(101) surface of α-cristobalite SiO2 with a single-silanol density of 4.9 nm⁻², N atom (in Cl4H2NSi2; bonded to 2 H and Si; accepting an H bond from O, donating an H bond to O) of the adsorbed product of the step O-Si(SiCl3)Cl2* + NH3 → O-Si(SiCl3)Cl(NH2)* + HCl (earlier: Si2Cl6 binds at O-H and loses Cl as HCl; SiCl3 = trichlorosilyl), adsorbed at a surface density of 0.61 × 10¹⁴ per cm² | PBEsol ΔSCF on r²SCAN+rVV10 geometries (remark: not checked against measurements; the product may have lower forms) | N 1s XPS peak shift in binding energy, referenced to N with 3 bonded H neighbours in NH3 vapour -0.61 eV
dissociation of adsorbed SiI2CH2CHCH2 into adsorbed SiICH2CHCH2 and an adsorbed I atom on Ni-terminated δ-Ni2Si(100) (axes b < a < c) | harmonic transition-state theory on RPBE//rev-vdW-DF2 | log10 of the forward rate constant in s⁻¹ at 200 °C 12.1 | log10 of the forward rate constant in s⁻¹ at 300 °C 12.1 | log10 of the forward rate constant in s⁻¹ at 400 °C 12.1 | common logarithm of the rate constant of the back reaction in s⁻¹ per site, at 300 °C and unit coverages 9.2
the gas-phase dissociative ionization e⁻ + ZnMe(tBu) → Zn(tBu) + CH3⁺ + 2 e⁻ | B2GP-PLYP-D3(BJ)//ωB97X-D3(BJ) (remark: not checked against measurements) | thermochemical threshold at 0 K 12.65 eV
single interstitial Ta atom in a-TiN, initially placed in the largest voids and relaxed, averaged over sites | DFT-r2SCAN (remark: not checked against measurements; a learned potential made the glass) | solution energy with bulk tantalum as the reference state -0.09 eV
gas-phase reaction AlH2(Me-amd) → AlH2 + Me-amd, Me-amd: N,N'-dimethylacetamidinate | ωB97M(2)//PBE0-D3(BJ) (remark: not checked against measurements) | heat of reaction, ΔH, at 298 K 506.7 kJ/mol
Si substituting for Al at the Σ5 (310)[001] symmetric tilt grain boundary in CsCl-type RuAl, 3.55 solute atoms per nm² | r²SCAN + Landauer transport (remark: this method missed its lab check on pure metals' clean boundaries; may not be converged) | solute-induced increase in specific grain boundary resistance 0.21 fΩ m² | ASR (area-specific resistance) 2.60 fΩ m² | average electron reflection coefficient 77.3 % | area-normalised Landauer conductance, G/A 0.2969 ×10¹⁵ S/m²
AlN (wurtzite), Gd content 33.3% of cation sites, (0001) film, biaxial strain ε = -3%, one quasi-random cation arrangement in an Al32Gd16N48 cell | DFT-PBEsol (remark: not checked against measurements) | a 3.254 Å | c lattice parameter 5.383 Å
β-Ga2O3, arsenic substituting for oxygen, O site, CN = 4 (Ga), d_avg = 2.01 Å, M = 1 μB (q = +4), 0 μB (q = +3) | DFT-HSE06 (remark: it has rearranged away from the named sites; one charge is never the lowest (negative U); an unsure charge correction; one vibration describes it poorly; the host also self-traps holes; such barriers missed their lab check, and real ones can be far lower) | classical activation energy for hole capture at charge +3, from the CC diagram 0.01 eV | nonradiative hole capture barrier in the Marcus approximation, charge state +3 before capture 0.01 eV